DFT results

Formula & System & Functional & Remark & Result \\
\hline
Sr-substituted polar orthorhombic ZrO$_{2}$ with Sr on 3.12% of cation sites and 1.56% of the O sites vacant to compensate it & Zr$_{31}$SrO$_{63}$ SQS (one configuration), (111) film, in-plane strain -1% biaxial, single domain, long axis labelled 1, polarization axis labelled 3 with its sense taken from the fluorite parent & DFT-LDA & not checked against measurements & piezoelectric coefficient e$_{33}$ -2.10 C m⁻²; piezoelectric coefficient e$_{31}$ -0.94 C m⁻²; piezoelectric coefficient e$_{32}$ -1.95 C m⁻²; piezoelectric coefficient e$_{15}$ -0.12 C m⁻²; piezoelectric coefficient e$_{24}$ 0.71 C m⁻² \\
wurtzite-type GaN with strontium substituted on 25% and hafnium on 25% of the cation sites & fully relaxed, single Ga$_{24}$Sr$_{12}$Hf$_{12}$N$_{48}$ SQS, single domain & DFT-LDA & not checked against measurements & piezoelectric coefficient e$_{33}$ 1.82 C m⁻²; piezoelectric coefficient e$_{31}$ -0.48 C m⁻²; piezoelectric coefficient e$_{15}$ -0.31 C m⁻²; thin-film piezoelectric stress constant e31,f (clamped) -1.61 C m⁻² \\
La,H-codoped polar orthorhombic ZrO$_{2}$ (Pca2₁) with La on 6.25% of cation sites and H on 3.12% of anion sites & zero external stress, one Zr$_{30}$La$_{2}$O$_{62}$H$_{2}$ SQS supercell, one domain, index 1 for the long axis and 3 for the polar axis, pointing along P relative to fluorite & r2SCAN+rVV10 & not checked against measurements & piezoelectric coefficient e$_{33}$ -1.67 C m⁻²; piezoelectric coefficient e$_{31}$ -1.68 C m⁻²; piezoelectric coefficient e$_{32}$ -1.81 C m⁻²; piezoelectric coefficient e$_{15}$ -0.26 C m⁻²; piezoelectric coefficient e$_{24}$ 0.64 C m⁻² \\
wurtzite AlN with In on 12.5% of the cation sites and Gd on 12.5% of the cation sites & stress-free, one quasi-random Al36In6Gd6N48 cell, single domain & r2SCAN meta-GGA & not checked against measurements & piezoelectric coefficient e$_{33}$ 1.53 C m⁻²; piezoelectric coefficient e$_{31}$ -0.63 C m⁻²; piezoelectric coefficient e$_{15}$ -0.39 C m⁻²; thin-film piezoelectric stress constant e31,f (clamped) -1.21 C m⁻² \\